Simulation summary

We ran rev-vdW-DF2 on SiI₃N(CH₃)₂(ads) → SiI₂N(CH₃)₂(ads) + I(ads) on Si-terminated C54-phase TiSi₂(111) and found that its Si-I bond length in the transition state (breaking bond) is 2.77 angstrom, its imaginary frequency of the transition state (magnitude, rigid slab) is 32 cm⁻¹, its total net Bader charge of the adsorbed species in the TS geometry is -0.37 e and its ΔE_ZPE‡ for the forward reaction is -0.01 eV.